Simulation summary

C2N4O4Se3 (C2/c, monoclinic), using the C2N4O4S3 cell parameters by r2SCAN+D3(BJ) => calculated electronic band gap 1.2 eV
Cr2Ni2AgAu3 (Fmmm), on the lattice of Cr2Pd2AgAu3 by MACE-MPA-0 (machine-learned potential) => incompressibility 86 GPa